{"compound": "V3CrSe8", "space_group": "R-3m", "method": "vdW-DF-C09", "calculated E_gap [eV]": 0.00}
{"compound": "Li3BiO4", "space_group": "I-43m", "method": "PBEsol0", "calculated E_gap [eV]": 3.59}
{"compound": "AgZnGa", "system": "film, in (11-20) orientation,, approximately 9 Å thick", "method": "DFT-LDA", "calculated E_gap [eV]": 0.00}
{"compound": "MnFe3Co2Ni4", "space_group": "Pmm2", "method": "GGA-PBEsol", "remark": "doubtful", "calculated E_gap [eV]": 0.00}
{"compound": "ordered CdS0.75Se0.25", "space_group": "Pmn2_1", "system": "(110) face, 10.9 Å slab", "method": "HISS", "calculated E_gap [eV]": 2.92}
{"compound": "HfZrCo2Zn2", "space_group": "Pm", "method": "MS-PBEl", "calculated E_gap [eV]": 0.00}
{"compound": "MnPt3", "space_group": "P6_3/mmc", "system": "(0001) face, 6.7 Å slab", "method": "GGA-PBEsol", "calculated E_gap [eV]": 0.00}
{"compound": "CuAl2Se3I", "space_group": "Cm", "system": "(010) face, 9.7 Å slab", "method": "r²SCAN", "calculated E_gap [eV]": 1.13}
{"compound": "Bi2Sb4S3Te6", "space_group": "Cm", "method": "rVV10", "calculated E_gap [eV]": 0.19}
{"compound": "CrRu5", "space_group": "P-62m", "method": "r2SCAN-L", "calculated E_gap [eV]": 0.00}
{"compound": "HfMoAs", "space_group": "P-62m", "system": "(10-10) surface, 6.1 Å film", "method": "WC", "calculated E_gap [eV]": 0.00}
{"compound": "Ru5Pt4", "space_group": "I4/mmm", "system": "(001) face, 5.7 Å slab", "method": "HSE", "calculated E_gap [eV]": 0.00}
{"compound": "Sr2IrPtSn4", "space_group": "Amm2", "method": "HSE", "calculated E_gap [eV]": 0.00}
{"compound": "Y5InTe4", "system": "(001) film, about 9 Å thick (on the ordered crystal's own axes), with Ga for the outermost In", "method": "HSE", "calculated E_gap [eV]": 0.00}
{"compound": "Mg3Pd", "space_group": "P6_3/mmc", "system": "(11-20) face, 9.2 Å slab", "method": "GGA-PBEsol", "calculated E_gap [eV]": 0.00}
{"compound": "Zr2AlN", "space_group": "R-3m", "system": "(11-20) face, 4.8 Å slab", "method": "GGA-PBEsol", "calculated E_gap [eV]": 0.00}
{"compound": "Ta6NbCo6", "space_group": "R-3m", "system": "(10-11) face, 12.6 Å slab", "method": "HSE", "calculated E_gap [eV]": 0.00}
{"compound": "SnO2", "space_group": "P-3m1", "system": "nanosheet, 3 ML", "method": "HSE06@PBE", "calculated E_gap [eV]": 3.88, "expt.": "SnO2 (P42/mnm): band gap = 3.7 eV (n-type)"}
{"compound": "InSb2S4F", "space_group": "C2/m", "method": "PBE0", "calculated E_gap [eV]": 2.50}
{"compound": "Ba4MgIn", "space_group": "P4/mmm", "method": "HSEsol+SOC", "calculated E_gap [eV]": 0.00}
{"compound": "In12Se3S", "space_group": "R-3m", "method": "HSE", "calculated E_gap [eV]": 0.00}
{"compound": "Al2TeSe", "system": "sheet", "method": "HSE06@PBE", "calculated E_gap [eV]": 2.55}
{"compound": "Co4Ga3Al", "space_group": "P4/mmm", "system": "(110) surface, 8.0 Å film", "method": "HSE", "calculated E_gap [eV]": 0.00}
{"compound": "Pd2GeO6", "space_group": "C2/m", "system": "nanosheet, 1 monolayer", "method": "HSE06+D3(BJ)", "calculated E_gap [eV]": 3.32}